DFT results

| Formula | Symmetry | System | Functional | V/N [Å³/atom] |
|---|---|---|---|---|
| AuCu₅ | No. 59 | -1.5% uniaxial strain along [001] | EAM (force field) | 12.5 |
| VCoGe2 | P4/nmm | +1% biaxial strain in the (001) plane | DFT (r2SCAN) | 13.6 |